1. H2S adsorbed on the bare a-HfO2 surface (a = amorphous), coverage 0.84 per nm², intact: r2SCAN+rVV10 (remark: one small patch, and a learned potential made the glass; at best metastable, as a reacted form is lower in r2SCAN+rVV10) minimum S-Hf distance between adsorbate S and surface Hf 2.75 Å, d_min(H···O) for S-H···O hydrogen bonds donated by the adsorbate 1.72 Å, maximum change in S–H bond length upon adsorption 0.070 Å